First-principles data

Q: What does HSE06 on r2SCAN geometries give for an O atom (bonded to 3 In and 1 Ga; 3.56 Å from the defect) at interstitial H (charge +1; as a hydroxyl; nearest metals In at 2.8 Å, In at 2.8 Å, Ga at 2.8 Å, In at 2.9 Å and Ga at 2.9 Å) in reduced-density amorphous InGaZnO4 (ρ = 4.75 g cm⁻³) (remark: such values missed their lab check; a learned potential made the glass)?
A: The quadrupole coupling C_Q of ¹⁷O is -0.69 MHz.